amorphous SiO2 with 4.1 OH per nm², full inhibitor layer of hexafluoroacetylacetone (enol) (bound by Hhfac + OH* → C5HO2F6* + H2O), 1.45 nm² cell, 2.8 molecules per nm² by r²SCAN+rVV10 (remark: one patch of a glass that a learned potential made; the full layer is unfavourable at 200 °C and 100 Pa; the slab has a lower form; this layer may not form) => mean O–Si bond distance between adsorbate and surface 1.66 angstrom, Bader charge of the largest adsorbed moiety of a molecule, averaged over the molecules -0.86 e, shift in the slab cell's dipole moment on inhibitor coverage, relative to the uninhibited surface (positive end towards vacuum counted as positive) 0.16 e Å